First-principles data

[LDA on rescaled PBEsol geometries] MoSi2, (3 2 -3) surface, C11b structure, unreconstructed, vicinal to (110) (remark: not checked against measurements): electron work function = 4.5 eV
[RPBE//rev-vdW-DF2] hafnium monosilicide (Pnma), (111) slab, outer planes as cut: Hf/Si/Hf/Hf at depths of 0.0/0.1/0.4/0.7 Å, axes: 6.9 × 3.8 × 5.2 Å (remark: not checked against measurements): electron work function = 3.8 eV
[PBEsol] nickel monoaluminide (Pm-3m), (6 -1 1) face, unreconstructed, vicinal to Al-ended (100), third lowest-energy edge termination in PBEsol at midway chemical potentials, whose least coordinated atom is Al with 4 neighbours, with 1 more Al atom per period than the crystal and its terraces would have (remark: not checked against measurements): electron work function = 4.2 eV
[LDA on rescaled PBEsol geometries] Ta (Im-3m), (7 7 -2) surface, unreconstructed, vicinal to (110) (remark: not checked against measurements): electron work function = 4.6 eV
[optB88-vdW//rev-vdW-DF2] CuAl (C2/m), (110) slab, outer planes as cut: Cu/Al/Cu/Cu at depths of 0.0/0.4/0.6/1.0 Å, axes: 12.1 × 4.1 × 6.9 Å (remark: not checked against measurements): electron work function = 4.6 eV
[optB88-vdW//rev-vdW-DF2] vanadium disilicide (P6_222), (10-12) slab, outer planes as cut: VSi/Si/Si2/Si at depths of 0.0/0.4/0.8/1.3 Å (remark: not checked against measurements): electron work function = 4.6 eV; vs measured: VSi2 (P6222): work function = 3.2 eV (298 K)
[RPBE] Cu(111) under 1.5% of biaxial compression: electron work function = 4.6 eV
[r2SCAN+rVV10 on rescaled PBEsol geometries] RuAl (Pm-3m), (501) surface, unreconstructed, vicinal to Al-ended (100), lowest-energy edge termination in PBEsol at midway chemical potentials, whose least coordinated atom is Al with 6 neighbours, with 0.5 more Al atoms per period than the crystal and its terraces would have (remark: not checked against measurements): electron work function = 3.7 eV